PtCoSe2 (R-3m) by GGA-PBEsol => electronic DOS in a window of about ±0.2 eV centered on the Fermi energy 0.777 states/eV per atom, mean Fermi velocity ⟨vF⟩ 2.990 10⁵ m/s
SrCrI6O18 (R3) by PBE+U => largest single-site spin moment (m_max) 2.170 μB
Mn2AlSb (P21) by GGA-PBEsol => total magnetic moment per atom 1.07 μB per atom
Ga2AlAs3 (P3m1) by GGA-PBE => θD from the mean sound velocity 341.9 K